Calculated properties

Cs2LiInCl6 (cesium lithium indium chloride) (space group P4/mmm) by r²SCAN => hole mass (harmonic mean over directions) 1.764 m_e
Li2SnWO6 (lithium tin tungsten oxide) (space group R3) by PET-OMat-S (machine-learned potential) => volume 10.9 Å³/atom
PbTiO2S (space group Amm2), under 4 GPa by PBE => computed smallest direct gap 1.268 eV
LaSbAl2O6 (space group R3) by PBEsol => mean electron effective mass 0.43 m_e
HfPtS2Se2, free-standing 2D crystal, ε_biax = +3.2% in plane by r²SCAN => computed smallest direct gap 1.274 eV
YScInAlO6 (space group R3), +3% axial strain along [1-100] at fixed cross-section by PBE (remark: doubtful) => hole mass (harmonic mean over directions) 1.744 m_e
InVSe4 (space group P2/m), +3% shear strain between [001] and [010] by LDA => density of states within about 0.2 eV of the Fermi level 0.575 states/eV per atom, largest spin moment on one atom 0.000 μB
In3Al2GaP3As3 (space group Cm) by HSE06+D3(BJ) => computed smallest direct gap 1.849 eV